Crystal & System & Functional & Remark & Ionisation energy from the bulk band edge (mean of both faces) [eV] \\
\hline
a free-standing (112) film of 5 cation layers cut from tetragonal (P42/nmc) ZrO2 & indexed on a 3.6 × 3.6 × 5.2 Å cell, bare, held to its symmetry & r²SCAN+rVV10 & the same calculation in HSE06 missed its lab check; keeps its phase only while its symmetry is held; the k-mesh can miss a band edge & 6.54 \\
a free-standing (101) film of 8 cation layers cut from monoclinic (P21/c) HfO2 & bare & HSE06 on r²SCAN+rVV10 geometries & this method missed its lab check; the k-mesh can miss a band edge & 6.97 \\